* MgNi4Sn5 (C2/m): r2SCAN meta-GGA hyperbolic spectral bandwidth Δ(ħω) 0.00 eV, avg. Im ε_inter for λ from 800 to 2500 nm 46